When HfSnS4 [Cmmm] (-0.8% biaxial strain in the (001) plane) is calculated with DFT (PBEsol), the volume is 22.3 Å³ per atom.

We ran PBE0@PBE on antifluorite Li2S (biaxial ε_∥ = +2.4%, (110) plane) and found that its computed band gap is 4.93 eV.

When W3Ti4MoSi8 [Pm] (-0.8% biaxial strain in the (010) plane) is calculated with LAK, the density of states within about 0.4 eV of the Fermi level is 0.552 states/eV per atom.

When an isolated sheet of GeCrTe3 is calculated with rSCAN, the largest spin moment on one atom is 2.958 μB.